r²SCAN+rVV10 gives amorphous La–Zr–O (31.7 at.% La, 6.9 at.% Zr and 61.4 at.% O) (remark: a learned potential made the glass) a phonon heat capacity C_v(100 K) in the harmonic approximation of 0.176 J g⁻¹ K⁻¹, a phonon heat capacity C_v(150 K) in the harmonic approximation of 0.249 J g⁻¹ K⁻¹, a phonon heat capacity C_v(200 K) in the harmonic approximation of 0.297 J g⁻¹ K⁻¹, a phonon heat capacity C_v(250 K) in the harmonic approximation of 0.329 J g⁻¹ K⁻¹, a phonon heat capacity C_v(300 K) in the harmonic approximation of 0.350 J g⁻¹ K⁻¹ and a phonon heat capacity C_v(400 K) in the harmonic approximation of 0.375 J g⁻¹ K⁻¹.
r²SCAN+rVV10 predicts that amorphous Ge49Sb12Se39 (remark: a learned potential made the glass) has a phonon heat capacity C_v(100 K) in the harmonic approximation of 0.215 J g⁻¹ K⁻¹, a phonon heat capacity C_v(150 K) in the harmonic approximation of 0.257 J g⁻¹ K⁻¹, a phonon heat capacity C_v(200 K) in the harmonic approximation of 0.277 J g⁻¹ K⁻¹, a phonon heat capacity C_v(250 K) in the harmonic approximation of 0.287 J g⁻¹ K⁻¹, a phonon heat capacity C_v(300 K) in the harmonic approximation of 0.293 J g⁻¹ K⁻¹ and a phonon heat capacity C_v(400 K) in the harmonic approximation of 0.299 J g⁻¹ K⁻¹.
r²SCAN+rVV10 gives amorphous Hf–Ba–Al–O (27.9 at.% Hf, 4.2 at.% Ba, 3.2 at.% Al and 64.7 at.% O) (remark: a learned potential made the glass) a phonon heat capacity C_v(500 K) in the harmonic approximation of 0.335 J g⁻¹ K⁻¹ and a phonon heat capacity C_v(600 K) in the harmonic approximation of 0.346 J g⁻¹ K⁻¹.
r²SCAN+rVV10 gives amorphous La–Hf–O (22.2 at.% La, 14.8 at.% Hf and 63 at.% O) (remark: a learned potential made the glass) a phonon heat capacity C_v(500 K) in the harmonic approximation of 0.341 J g⁻¹ K⁻¹ and a phonon heat capacity C_v(600 K) in the harmonic approximation of 0.350 J g⁻¹ K⁻¹.
r²SCAN gives amorphous FeCoBP (atomic ratio Fe:Co:B:P = 41:28:19:12) (remark: a learned potential made the glass) a phonon heat capacity C_v(500 K) in the harmonic approximation of 0.519 J g⁻¹ K⁻¹ and a phonon heat capacity C_v(600 K) in the harmonic approximation of 0.530 J g⁻¹ K⁻¹.
r²SCAN gives amorphous FeB (atomic ratio Fe:B = 84:16) (remark: a learned potential made the glass) a phonon heat capacity C_v(500 K) in the harmonic approximation of 0.486 J g⁻¹ K⁻¹ and a phonon heat capacity C_v(600 K) in the harmonic approximation of 0.494 J g⁻¹ K⁻¹.
r²SCAN predicts that amorphous Fe49Co20Al16B15 (remark: a learned potential made the glass) has a phonon heat capacity C_v(100 K) in the harmonic approximation of 0.243 J g⁻¹ K⁻¹, a phonon heat capacity C_v(150 K) in the harmonic approximation of 0.351 J g⁻¹ K⁻¹, a phonon heat capacity C_v(200 K) in the harmonic approximation of 0.415 J g⁻¹ K⁻¹, a phonon heat capacity C_v(250 K) in the harmonic approximation of 0.456 J g⁻¹ K⁻¹, a phonon heat capacity C_v(300 K) in the harmonic approximation of 0.481 J g⁻¹ K⁻¹ and a phonon heat capacity C_v(400 K) in the harmonic approximation of 0.511 J g⁻¹ K⁻¹.
r²SCAN+rVV10 gives amorphous Si–Y–La–O (18.2 at.% Si, 10.5 at.% Y, 7.6 at.% La and 63.6 at.% O) (remark: a learned potential made the glass) a phonon heat capacity C_v(100 K) in the harmonic approximation of 0.208 J g⁻¹ K⁻¹, a phonon heat capacity C_v(150 K) in the harmonic approximation of 0.307 J g⁻¹ K⁻¹, a phonon heat capacity C_v(200 K) in the harmonic approximation of 0.384 J g⁻¹ K⁻¹, a phonon heat capacity C_v(250 K) in the harmonic approximation of 0.443 J g⁻¹ K⁻¹, a phonon heat capacity C_v(300 K) in the harmonic approximation of 0.490 J g⁻¹ K⁻¹ and a phonon heat capacity C_v(400 K) in the harmonic approximation of 0.557 J g⁻¹ K⁻¹.
r²SCAN predicts that amorphous CoFeB (atomic ratio Co:Fe:B = 70:6:24) (remark: a learned potential made the glass) has a phonon heat capacity C_v(500 K) in the harmonic approximation of 0.496 J g⁻¹ K⁻¹ and a phonon heat capacity C_v(600 K) in the harmonic approximation of 0.505 J g⁻¹ K⁻¹.
r²SCAN+rVV10 predicts that amorphous SiTeSe (atomic ratio Si:Te:Se = 5:32:63) (remark: a learned potential made the glass) has a phonon heat capacity C_v(100 K) in the harmonic approximation of 0.204 J g⁻¹ K⁻¹, a phonon heat capacity C_v(150 K) in the harmonic approximation of 0.233 J g⁻¹ K⁻¹, a phonon heat capacity C_v(200 K) in the harmonic approximation of 0.247 J g⁻¹ K⁻¹, a phonon heat capacity C_v(250 K) in the harmonic approximation of 0.254 J g⁻¹ K⁻¹, a phonon heat capacity C_v(300 K) in the harmonic approximation of 0.259 J g⁻¹ K⁻¹ and a phonon heat capacity C_v(400 K) in the harmonic approximation of 0.264 J g⁻¹ K⁻¹.
r²SCAN+rVV10 gives amorphous La–Mg–Si–O (26.8 at.% La, 12.1 at.% Mg, 2.9 at.% Si and 58.2 at.% O) (remark: a learned potential made the glass) a phonon heat capacity C_v(100 K) in the harmonic approximation of 0.189 J g⁻¹ K⁻¹, a phonon heat capacity C_v(150 K) in the harmonic approximation of 0.273 J g⁻¹ K⁻¹, a phonon heat capacity C_v(200 K) in the harmonic approximation of 0.332 J g⁻¹ K⁻¹, a phonon heat capacity C_v(250 K) in the harmonic approximation of 0.372 J g⁻¹ K⁻¹, a phonon heat capacity C_v(300 K) in the harmonic approximation of 0.401 J g⁻¹ K⁻¹ and a phonon heat capacity C_v(400 K) in the harmonic approximation of 0.435 J g⁻¹ K⁻¹.
r²SCAN+rVV10 predicts that amorphous Hf–Mg–O (32 at.% Hf, 2 at.% Mg and 66 at.% O) (remark: a learned potential made the glass) has a phonon heat capacity C_v(500 K) in the harmonic approximation of 0.327 J g⁻¹ K⁻¹ and a phonon heat capacity C_v(600 K) in the harmonic approximation of 0.338 J g⁻¹ K⁻¹.